r²SCAN predicts that orthorhombic Cd2GaLiS4 in #31 (remark: with a line 90% as strong at 217 cm⁻¹) has a position of the strongest Raman peak above 50 cm⁻¹ of 227 cm⁻¹.
r²SCAN predicts that orthorhombic PdRb2Se2 in #71 (remark: with a line 71% as strong at 161 cm⁻¹) has a position of the strongest Raman peak above 50 cm⁻¹ of 191 cm⁻¹.
r²SCAN predicts that cubic Ca6HfO8 in #225 has a position of the strongest Raman peak above 50 cm⁻¹ of 341 cm⁻¹, a Raman efficiency of the most intense line above 50 cm⁻¹ of 16.9 10⁻⁹ per cm and steradian, a total Raman dS/dΩ (non-LO modes with ω > 50 cm⁻¹) of 32.4 10⁻⁹ per cm and steradian, an area of the most intense Raman band as a percentage of the total spectral area of 52 % and a maximum zone-center phonon frequency without the nonanalytic correction of 617 cm⁻¹.